Calculated properties

With CCSD(T)//ωB97X-D3(BJ), we obtain for the gas-phase dissociative electron attachment e⁻ + SiF(NMe2)2 → SiF(NMe2) + NMe2⁻ (remark: not checked against measurements) a thermochemical threshold energy at 0 K of 1.39 eV.